DFT (LDA) gives Li2AgIn2 in R3m, rhombohedral (remark: doubtful: it includes the strain energy of another functional's geometry) a formation energy referenced to the R-3m phases of Li3In2 and Ag3In2 of -55.83 meV atom⁻¹. DFT-r2SCAN gives LiAg2In2 in R-3m, rhombohedral (remark: doubtful: the cell and its end members may not have kept one structure) a formation energy referenced to the R-3m phases of Li3In2 and Ag3In2 of -38.26 meV atom⁻¹.